DFT results

Crystal	Symmetry	Theory	Formation enthalpy [eV per atom]
CdCeF6	Pmn21	r2SCAN	-3.43
GaMg3LiO5	C2/m	HSE06	-2.50
BaPdSe	P63/mmc	PBE	-1.26
MgCuI3	R-3m	r2SCAN+rVV10	-0.80